{"compound": "CoGe2", "space_group": "Cmce", "method": "PET-OMat-S (machine-learned potential)", "formation energy [eV/atom]": -0.15}
{"compound": "cubic Zn3SnS4", "space_group": "Pm-3m, #221", "method": "PET-MAD-S 1.6 (machine-learned potential)", "formation energy [eV/atom]": -0.56}
{"compound": "tetragonal Mn3FeCo4", "space_group": "P4/mmm, #123", "method": "PET-OMat-S (machine-learned potential)", "formation energy [eV/atom]": -0.06}
{"compound": "tetragonal MnNi4Ge6", "space_group": "I-42m, #121", "method": "r2SCAN", "formation energy [eV/atom]": -0.08}
{"compound": "rhombohedral Ti2Co3Al2", "space_group": "R3m, #160", "method": "vdW-DF-cx", "remark": "doubtful: it includes the strain energy of another functional's geometry", "formation energy [eV/atom]": -0.14}
{"compound": "cubic Ir3Ga", "space_group": "Fm-3m, #225", "method": "RPA@PBEsol", "remark": "doubtful: it includes the strain energy of another functional's geometry", "formation energy [eV/atom]": 0.19}
{"compound": "AuSnBi", "space_group": "R-3m", "method": "rev-vdW-DF2", "formation energy [eV/atom]": 0.01}
{"compound": "TiGeO4", "space_group": "Cm", "method": "optPBE-vdW", "formation energy [eV/atom]": -2.46}
{"compound": "HgZn6Te7", "space_group": "R3m", "method": "PET-MAD-S 1.6 (machine-learned potential)", "formation energy [eV/atom]": -0.53}
{"compound": "tetragonal Sc3Cd2In", "space_group": "P4/mmm, #123", "method": "r2SCAN", "formation energy [eV/atom]": -0.41}
{"compound": "CoPtNiGa", "space_group": "P4/nmm", "method": "PBEsol", "formation energy [eV/atom]": -0.26}
{"compound": "trigonal InAl6BN8", "space_group": "P3m1, #156", "method": "PBEsol", "formation energy [eV/atom]": -1.07}
{"compound": "tetragonal MgGeAs2", "space_group": "I-42d, #122", "method": "PBEsol", "formation energy [eV/atom]": -0.23}
{"compound": "Cs2CdF4", "space_group": "I4/mmm", "method": "LDA", "remark": "doubtful: it includes the strain energy of another functional's geometry", "formation energy [eV/atom]": -2.66}
{"compound": "tetragonal ordered CsSrAs0.5Sb0.5", "space_group": "P4mm, #99", "method": "PBEsol", "formation energy [eV/atom]": -0.80}
{"compound": "rhombohedral SrCaIr3Rh", "space_group": "R-3m, #166", "system": "ordered R-3m structure with 75% unlike-atom pairs", "method": "mBEEF", "remark": "doubtful: it includes the strain energy of another functional's geometry", "formation energy [eV/atom]": -0.31}
{"compound": "orthorhombic LaBi2", "space_group": "Pnma, #62", "method": "SevenNet-l3i5 (machine-learned potential)", "formation energy [eV/atom]": -0.75}
{"compound": "orthorhombic SnGe2SeTe2", "space_group": "Immm, #71", "method": "TM", "remark": "doubtful: it includes the strain energy of another functional's geometry", "formation energy [eV/atom]": -0.17}
{"compound": "orthorhombic FeCoPtNi", "space_group": "Pmmm, #47", "method": "PBEsol", "formation energy [eV/atom]": -0.13}
{"compound": "rhombohedral Ag3Cu3Sn2", "space_group": "R3m, #160", "method": "r2SCAN", "formation energy [eV/atom]": 0.11}
{"compound": "orthorhombic TiWMo2Si2Ge6", "space_group": "Imm2, #44", "method": "PBEsol", "formation energy [eV/atom]": -0.29}
{"compound": "triclinic C13H17Br2N5O2Pt", "space_group": "P-1, #2", "method": "BEEF-vdW", "remark": "doubtful: it includes the strain energy of another functional's geometry", "formation energy [eV/atom]": -0.18}
{"compound": "tetragonal HfNb2In", "space_group": "P4/mmm, #123", "method": "PET-OMat-S (machine-learned potential)", "formation energy [eV/atom]": -0.04}
{"compound": "orthorhombic ordered TaSi0.5Ge0.5", "space_group": "Pmmm, #47", "method": "PET-OMAD-S (machine-learned potential)", "formation energy [eV/atom]": -0.20}
{"compound": "orthorhombic TaIr2Co", "space_group": "Ama2, #40", "method": "LDA", "formation energy [eV/atom]": -0.54}
{"compound": "Ba3SrMg4", "space_group": "P4/mmm", "method": "r²SCAN+D3(BJ)", "remark": "doubtful: it includes the strain energy of another functional's geometry", "formation energy [eV/atom]": -0.04}
{"compound": "tetragonal TaRu5Si4", "space_group": "P4/mmm, #123", "method": "LDA", "formation energy [eV/atom]": -0.65}
{"compound": "monoclinic Ca2HgO2I2", "space_group": "C2/m, #12", "method": "MACE-MPA-0+D3(BJ) (machine-learned potential)", "formation energy [eV/atom]": -2.02}
{"compound": "tetragonal Zr4PtCu", "space_group": "I422, #97", "method": "r2SCAN", "formation energy [eV/atom]": -0.49}
{"compound": "trigonal RbMnBiCl6", "space_group": "P312, #149", "method": "PBEsol", "formation energy [eV/atom]": -1.29}
{"compound": "La3Li3Bi4", "space_group": "I-43d", "method": "PBEsol", "formation energy [eV/atom]": -0.77}
{"compound": "hexagonal ScAlO3", "space_group": "P6_3/mmc, #194", "method": "LDA", "formation energy [eV/atom]": -3.25}